Calculated properties

According to HSE06 on r2SCAN geometries, an O atom (bonded to 2 In, 1 Ga and 1 Zn at 1.83 to 2.46 Å) in amorphous indium gallium zinc oxide with an atomic ratio of In:Ga:Zn = 2:3:1 (pristine structure from quench run 1) (remark: such values missed their lab check; a learned potential made the glass; the sign means little, as η is near 1) has a quadrupole coupling C_Q of ¹⁷O of 3.41 MHz.

At the r2SCAN+rVV10 level, pseudomorphic Mo on monolayer WSe2 (1 monolayer) shows a work function of 4.35 eV, a shortest distance from the first layer to substrate Se of 2.43 Å, a Bader charge per atom of the first layer of 0.41 e, a magnitude of the top layer's Hirshfeld spin moment per atom of 0.00 μB and a top layer's d-band centre relative to the Fermi level of -0.34 eV.

At the HSE06 ΔSCF on r2SCAN+rVV10 geometries level, a Se atom (in C6H17HfN2Se; bonded to H and Hf; accepting an H bond from O) of the adsorbed product of the step O-Hf(NEtMe)3* + H2Se → O-Hf(NEtMe)2(SeH)* + HNEtMe (earlier: Hf(NEtMe)4 binds at O-H and loses NEtMe as HNEtMe) on α-cristobalite SiO2(101) with 4.9 single silanols per nm² (coverage 0.61 per nm²) (remark: its lab check passed, but had no case like this; its calibration, in a metal, may not carry over; the product may have lower forms) shows a core-level Se 3d5/2 binding energy (from the vacuum level of the adsorbate-free surface, calibrated to one measured line) of 60.00 eV.

At the rev-vdW-DF2 level, CH3C(C)OH adsorbed on Rh(211) (remark: this method missed its lab check) shows a formation energy (against CH4(g), H2O(g) and H2(g)) of 2.33 eV.

According to rev-vdW-DF2//r2SCAN+rVV10, the reaction 1/2 N2(g) → N(surface) on N-adsorbed Mo(110) (θ = 14.3 N/nm², initially adsorbate-free surface) (simulation cell with a 0.84 nm² cross-section parallel to the surface) (remark: r2SCAN+rVV10 missed its lab check; a rebuilt layer, which a real surface needn't reach) has a mean reaction energy (from zero up to this coverage) of -1.37 eV and a mean reaction energy (from 10.7 per nm² up to this coverage) of -0.91 eV.

According to rev-vdW-DF2, C15 ZrZn2 has a shortest Zn-Zn distance of 2.601 Å, a shortest Zn-Zr distance of 3.050 Å and a shortest Zr-Zr distance of 3.185 Å.

According to HSE06, a Si dangling bond (backed by two N and one O) with added F near the interface of Si4O5N2 on Si(001) (1.9 Å into the amorphous Si4O5N2 from interface 1) (remark: one site in one model) has a net spin moment (charge state 0) of 0.00 μB, a length of the F atom's shortest bond, to Si (charge state 0) of 1.58 Å and an intrinsic atomic orbital (IAO) charge of the F atom (charge state 0) of -0.53 e.

According to r2SCAN, the point defect P_Al in α-Al2O3 (R-3c, no. 167) (in the q = 0 charge state) (remark: such values missed their lab check) has an initial-state O 1s binding-energy shift from the perfect crystal (mean over 3 atoms 1.7 Å from the defect's centre) of 1.21 eV, an initial-state O 1s binding-energy shift from the perfect crystal (mean over 3 atoms 2.4 Å from the defect's centre) of -0.87 eV and an initial-state O 1s binding-energy shift from the perfect crystal (mean over 3 atoms 3.1 Å from the defect's centre) of 0.13 eV.

According to r2SCAN on r2SCAN+rVV10 geometries, one CH4 molecule in Si4O5N2 in non-crystalline form (at the bottleneck of one cell, ring of 9 Si, 2 N and 7 O atoms, centered 1.94 Å from the nearest atom of the unperturbed glass, shortest contact H–N 2.05 Å) (remark: not checked against measurements; a learned potential made the glass) has a barrier to permeation (highest point of the easiest path through the glass, relative to the free gas) of 3.19 eV and a barrier to diffusion (highest point of the easiest path through the glass, relative to the lowest site) of 2.79 eV.

According to optB88-vdW//rev-vdW-DF2, Ni(CH3N(CH3)CH2C(CH3)O) adspecies on the (111) surface of Ni/Si-terminated NiSi (remark: the same calculation in rev-vdW-DF2 missed its lab check) has a formation energy (against Ni(s), CH4(g), H2O(g), NH3(g) and H2(g)) of 2.36 eV.

At the optB88-vdW//rev-vdW-DF2 level, cubic RuO4 (P-43n, no. 218) (remark: not checked against measurements) shows a harmonic enthalpy of formation at 298 K (from solid Ru and O2 gas at 1 bar) of -0.800 eV/atom.

At the PW6B95-D3(BJ)//ωB97X-D3(BJ) level, the gas-phase silylation TaCl5 + Si2Cl6 → Ta(SiCl3)Cl4 + SiCl4 (remark: not checked against measurements) shows a reaction enthalpy at 298 K of 24.2 kJ/mol.